Computed values

Calculations on PdCoPt₂ in P4/mmm with DFT-PBEsol yield an orbital moment of the most magnetic element of 0.114 μB.
Calculations on iron monoboride (FeB) in Cmcm (ε_[010] = +1.5%, uniaxial) with DFT-PBEsol yield an orbital moment of the most magnetic element of 0.027 μB, an energy relative to the unstrained cell of 1.889 meV/atom and a uniaxial stress, positive in tension of 4.971 GPa.
Calculations on Ru₂Mn in P3̄m1 (at the lattice parameters of Fe₂Mn) with DFT (r2SCAN) (remark: doubtful) yield an orbital moment of the most magnetic element of 0.039 μB.
With DFT (r2SCAN), we obtain for FeNi3 in P4/mmm (remark: not the ground state; doubtful) an orbital moment of the most magnetic element of 0.046 μB.
With DFT (LDA), we obtain for Mn₂FeGe in P4/mmm an orbital moment of the most magnetic element of 0.038 μB.
Calculations on FeRh₂Ga in P4/mmm with WC yield an orbital moment of the most magnetic element of 0.058 μB.
Calculations on Cr₃Ge in Fm3̄m (+1% (111) biaxial strain) with DFT-PBEsol yield an orbital moment of the most magnetic element of 0.000 μB, an energy relative to the unstrained cell of 2.168 meV/atom and a mean in-plane stress, positive in tension of 3.139 GPa.
Calculations on triiron aluminide (Fe₃Al) in Fm3̄m (ε_[111] = -2.4%, uniaxial) with DFT (r2SCAN) (remark: doubtful) yield an orbital moment of the most magnetic element of 0.057 μB, an energy relative to the unstrained cell of 3.768 meV/atom and a uniaxial stress, positive in tension of -5.208 GPa.
Calculations on ScHfIrCo in F4̄3m (+1% (110) biaxial strain) with DFT-PBEsol yield an orbital moment of the most magnetic element of 0.046 μB, an energy relative to the unstrained cell of 2.403 meV/atom and a mean in-plane stress, positive in tension of 2.513 GPa.
Calculations on Ti₂Co₃Al in P4/mmm with DFT-PBEsol yield an orbital moment of the most magnetic element of 0.021 μB, a Poisson's ratio (Hill average) of 0.312, a longitudinal speed of sound in a polycrystal of 6.473 km/s, a transverse speed of sound in a polycrystal of 3.383 km/s and an elastic Debye temperature of 488.5 K.
Calculations on MgMnSi in P4/nmm with rVV10 yield an orbital moment of the most magnetic element of 0.032 μB, a Poisson's ratio (Hill average) of 0.264, a longitudinal speed of sound in a polycrystal of 6.593 km/s, a transverse speed of sound in a polycrystal of 3.732 km/s and an elastic Debye temperature of 494.9 K.
Calculations on TiRuCoCu in Pmmm with DFT-PBEsol yield an orbital moment of the most magnetic element of 0.076 μB.